HSE06 on r2SCAN geometries predicts that a Ga atom (bonded to 5 O; 3.81 Å from the defect) at an O vacancy with one H 2.4 Å away (charge -1; as H on metal; the missing O was bonded to 3 Ga; the metals nearest to the vacant site are Ga at 1.5 Å, Ga at 1.7 Å, Ga at 2.1 Å, Ga at 3.1 Å and Zn at 3.4 Å) in amorphous GaZnO_x (Ga/Zn = 5/1) (remark: such values missed their lab check; a learned potential made the glass; metals trap two of the electrons) has a ⁷¹Ga quadrupole coupling constant (C_Q) of -20.2 MHz.
r2SCAN predicts that a Ga atom (bonded to 4 O; 2.85 Å from the defect) at an O vacancy with one H 3.7 Å away (charge -1; as H on metal; the missing O was bonded to 1 In and 2 Ga; the metals nearest to the vacant site are In at 1.5 Å, In at 2.0 Å, In at 2.4 Å, In at 3.3 Å and Ga at 3.3 Å) in amorphous In-Ga oxide (In:Ga = 1:1) (remark: such values missed their lab check; a learned potential made the glass; it may ionize in a larger cell; metals trap two of the electrons, and in HSE06 such forms are almost never as stable as charge +1) has a ⁷¹Ga quadrupole coupling constant (C_Q) of -24.6 MHz and a η_Q of 0.79.
r2SCAN gives a Ga atom (bonded to 4 O; 3.57 Å from the defect) at an O vacancy holding one H (charge +1; as H on metal; the missing O was bonded to 2 In and 1 Zn; nearest metals In at 2.0 Å, Zn at 2.1 Å, In at 2.1 Å, Zn at 2.9 Å and Ga at 3.6 Å) in amorphous In-Ga-Zn-O (In:Ga:Zn = 2:1:2) (remark: such values missed their lab check; a learned potential made the glass) a ⁷¹Ga quadrupole coupling constant (C_Q) of -18.2 MHz and a η_Q of 0.73.
LAK on r2SCAN geometries predicts that a Ga atom (bonded to 4 O at 1.83 to 1.90 Å) in amorphous GaZnO_x (Ga/Zn = 2/1) (defect-free, quenched sample 4) (remark: such values missed their lab check; a learned potential made the glass) has a ⁷¹Ga quadrupole coupling constant (C_Q) of 19.2 MHz.
LAK on r2SCAN geometries predicts that a Ga atom (bonded to 4 O; 2.82 Å from the defect) at interstitial H (charge -1; as a hydroxyl; nearest metals Ga at 2.5 Å, Ga at 2.6 Å, Ga at 2.8 Å, Ga at 3.0 Å and Ga at 3.2 Å) in amorphous InGaO_x (In/Ga = 1/5) (remark: such values missed their lab check; a learned potential made the glass; metals trap two of the electrons, and in HSE06 such forms are almost never as stable as charge +1; includes a lasting rearrangement of the glass) has a ⁷¹Ga quadrupole coupling constant (C_Q) of 12.0 MHz.
LAK on r2SCAN geometries gives a Ga atom (bonded to 4 O; 2.56 Å from the defect) at interstitial H (charge -1; as a hydroxyl; nearest metals Zn at 2.4 Å, Ga at 2.6 Å, Zn at 2.6 Å, Ga at 2.6 Å and Zn at 3.0 Å) in amorphous GaZnO_x (Ga/Zn = 1/2) (remark: such values missed their lab check; a learned potential made the glass; metals trap two of the electrons, and in HSE06 such forms are almost never as stable as charge +1) a ⁷¹Ga quadrupole coupling constant (C_Q) of 17.2 MHz.
r2SCAN gives a Ga atom (with a share of the trapped electrons; neighbours O at 1.89, 1.92 and 1.96 Å; nearest metal Zn at 2.56 Å; 1.62 Å from the defect) at an O vacancy (charge 0; the missing O was bonded to 1 Ga and 2 Zn; nearest metals Zn at 1.3 Å, Ga at 1.6 Å, Ga at 2.8 Å, Zn at 2.9 Å and Zn at 3.4 Å) in amorphous In-Ga-Zn-O (In:Ga:Zn = 1:3:6) (remark: such values missed their lab check; a learned potential made the glass) a ⁷¹Ga quadrupole coupling constant (C_Q) of -24.8 MHz and a η_Q of 0.28.
r2SCAN gives a Ga atom (bonded to 4 O; 3.42 Å from the defect) at interstitial H (charge -1; as H on metal; nearest metals Zn at 1.7 Å, In at 1.8 Å, In at 2.8 Å, In at 2.8 Å and Ga at 3.4 Å) in amorphous In-Ga-Zn-O (In:Ga:Zn = 3:1:2) (remark: such values missed their lab check; a learned potential made the glass; usually not the lowest form at this charge) a ⁷¹Ga quadrupole coupling constant (C_Q) of 19.4 MHz and a η_Q of 0.64.
HSE06 on r2SCAN geometries gives a Ga atom (bonded to 5 O; 3.77 Å from the defect) at an O vacancy (charge +2; the missing O was bonded to 2 Ga and 1 Zn; nearest metals Ga at 1.6 Å, Ga at 2.4 Å, Zn at 2.7 Å, Ga at 3.0 Å and Ga at 3.5 Å) in amorphous In-Ga-Zn oxide (In:Ga:Zn = 1:4:1) (remark: such values missed their lab check; a learned potential made the glass; includes a lasting rearrangement of the glass) a ⁷¹Ga quadrupole coupling constant (C_Q) of -12.0 MHz.
LAK on r2SCAN geometries predicts that a Ga atom (bonded to 4 O at 1.81 to 1.90 Å) in amorphous GaZnO_x (Ga/Zn = 1/1) (defect-free, quenched sample 7) (remark: such values missed their lab check; a learned potential made the glass) has a ⁷¹Ga quadrupole coupling constant (C_Q) of 21.9 MHz.
LAK on r2SCAN geometries gives a Ga atom (bonded to 5 O at 1.88 to 2.01 Å) in Ga2O3 with an amorphous structure (defect-free, quenched sample 6) (remark: such values missed their lab check; a learned potential made the glass) a ⁷¹Ga quadrupole coupling constant (C_Q) of 4.5 MHz.
r2SCAN predicts that a Ga atom (bonded to 4 O; 3.89 Å from the defect) at an O vacancy with one H 2.6 Å away (charge -1; as H on metal; the missing O was bonded to 3 In; the metals nearest to the vacant site are In at 1.5 Å, In at 2.0 Å, In at 2.3 Å, Ga at 3.1 Å and Zn at 3.2 Å) in amorphous In-Ga-Zn-O (In:Ga:Zn = 2:3:1) (remark: such values missed their lab check; a learned potential made the glass; metals trap two of the electrons, and in HSE06 such forms are almost never as stable as charge +1) has a ⁷¹Ga quadrupole coupling constant (C_Q) of 7.9 MHz and a η_Q of 0.60.
HSE06 on r2SCAN geometries predicts that a Ga atom (bonded to 5 O; 3.41 Å from the defect) at an O vacancy holding one H (charge +1; as H on metal; the missing O was bonded to 1 Ga and 3 Zn; nearest metals Zn at 1.9 Å, Zn at 1.9 Å, Ga at 2.4 Å, Zn at 3.0 Å and Ga at 3.4 Å) in amorphous In-Ga-Zn-O (In:Ga:Zn = 1:3:2) (remark: such values missed their lab check; a learned potential made the glass) has a ⁷¹Ga quadrupole coupling constant (C_Q) of -9.1 MHz.
HSE06 on r2SCAN geometries gives a Ga atom (bonded to 4 O; 1.78 Å from the defect) at an O vacancy with one H 3.4 Å away (charge +1; as H on metal; the missing O was bonded to 1 In and 3 Ga; the metals nearest to the vacant site are Ga at 1.8 Å, Ga at 2.0 Å, Ga at 2.2 Å, In at 2.7 Å and Ga at 3.3 Å) in amorphous InGaO_x (In/Ga = 1/2) (remark: such values missed their lab check; a learned potential made the glass) a ⁷¹Ga quadrupole coupling constant (C_Q) of 30.1 MHz.
LAK on r2SCAN geometries predicts that a Ga atom (bonded to 5 O; 3.81 Å from the defect) at an O vacancy holding one H (charge -1; as H on metal; the missing O was bonded to 2 In, 1 Ga and 1 Zn; nearest metals Zn at 1.8 Å, Ga at 2.0 Å, In at 2.2 Å, In at 2.6 Å and In at 3.3 Å) in amorphous In-Ga-Zn oxide (In:Ga:Zn = 3:2:1) (remark: such values missed their lab check; a learned potential made the glass; it may ionize in a larger cell; metals trap two of the electrons, and in HSE06 such forms are almost never as stable as charge +1; includes a lasting rearrangement of the glass) has a ⁷¹Ga quadrupole coupling constant (C_Q) of -18.1 MHz.
LAK on r2SCAN geometries predicts that a Ga atom (bonded to 5 O at 1.84 to 2.04 Å) in amorphous In-Ga-Zn-O (In:Ga:Zn = 1:2:1) (defect-free, quenched sample 5) (remark: such values missed their lab check; a learned potential made the glass) has a ⁷¹Ga quadrupole coupling constant (C_Q) of -15.9 MHz.